Calculated properties

Within r²SCAN, Mo2Fe [I4/mcm] is found to have a first-neighbor distance r(Fe–Fe) of 2.43 Å and a minimum Mo–Fe interatomic distance of 2.54 Å.
Mg4PdAg [F-43m] was studied in r²SCAN, where its minimum Mg–Pd interatomic distance equals 2.62 Å and its minimum Mg–Ag interatomic distance equals 2.79 Å.
Within r²SCAN, BaCoAl4 [Pmma] is found to have a minimum Co–Al interatomic distance of 2.30 Å and a minimum Ba–Al interatomic distance of 3.42 Å.
C8H10Cl2O2Ru [P-1] was studied in r2SCAN+rVV10, where its minimum H–O interatomic distance equals 0.98 Å, its minimum H–C interatomic distance equals 1.08 Å, its minimum C–O interatomic distance equals 1.33 Å, its minimum Ru–C interatomic distance equals 2.14 Å, its minimum H–Cl interatomic distance equals 2.20 Å and its minimum Ru–Cl interatomic distance equals 2.42 Å.